Computed values

compound, case, method, remark, ¹⁷O quadrupole coupling C_Q (eQV_zz/h) [MHz], asymmetry parameter η of the electric field gradient tensor
InGaZnO₄ in a low-density amorphous state at 5.53 g/cm³, "O atom (bonded to 2 In and 2 Zn; 3.85 Å from the defect) at interstitial H (charge -1; as a hydroxyl; nearest metals Zn at 2.5 Å, Zn at 2.5 Å, In at 2.6 Å, Ga at 2.7 Å and Ga at 2.9 Å)", r2SCAN, "such values missed their lab check; a learned potential made the glass; metals trap two of the electrons, and in HSE06 such forms are almost never as stable as charge +1", -2.02, 0.46